Cu4Co3IrTe8 (R-3m) / SevenNet-l3i5 (machine-learned potential) / heat of formation: 0.04 eV atom⁻¹
ZnAsP (P3m1), lattice parameters set to ZnSbP values / DFT (LDA) / calculated energy band gap: 0.00 eV
Ag2B2SSe3 (C2), C2-type order, 33% pairs of dissimilar atoms / DD-r²SCANH / calculated energy band gap: 2.75 eV
CoCuO4 (Cmmm) / DFT (LDA) / electronic density of states near the Fermi level (within about 0.2 eV): 0.839 states/eV per atom / spin polarization near the Fermi level: -3.17 % / maximum site-projected spin moment: 0.812 Bohr magnetons
Mn2HfTeO8 (Cmmm), ferromagnetic / mBEEF / heat of formation: -2.16 eV atom⁻¹
Rb2NbVS4 (P-6m2) / DFT (r2SCAN) / atomic volume: 20.5 Å^3/atom
C4H12F4O2Se2Sn2 (P-1), [100] axis strained uniaxially by -1.2% / ωB97X / calculated energy band gap: 9.27 eV
Sn2Pb2SeTe3 (P3m1) / hybrid DFT (HSE06) / calculated energy band gap: 0.49 eV
Mg2Cd3SSe4 (Imm2) / PET-MAD-S 1.6+D3(BJ) (machine-learned potential) / Hill shear modulus: 15.97 GPa / aggregate Young's modulus Y (VRH): 43.48 GPa / Poisson's ratio (Hill): 0.362 / longitudinal wave velocity of the polycrystalline aggregate: 4.011 km s⁻¹ / isotropic aggregate V_S: 1.867 km s⁻¹ / Debye temperature (elastic): 209.7 K
TaNbNiAl (F-43m), lattice parameters set to TaMoNiAl values / r²SCAN+rVV10 / electronic density of states near the Fermi level (within about 0.2 eV): 1.308 states/eV per atom / mean carrier speed at the Fermi energy: 2.338 10⁵ m/s / maximum site-projected spin moment: 0.001 Bohr magnetons
ordered In0.75Al0.25As (Cmmm) / DFT-PBEsol / atomic volume: 21.6 Å^3/atom
AlIn5As6 (P31m) / HLE16 / calculated minimum vertical band gap: 0.362 eV